GeBiSbTe₄, neutral Ge on the Te site (next to 3 Bi and 3 Sb) in a sheet, 28-atom cell | PBEsol (remark: doubtful) | electron work function: 4.81 eV
Y2CoAgSb2 [R3m], (11-20) surface, 6.8 Å film | PBEsol | electron work function: 3.69 eV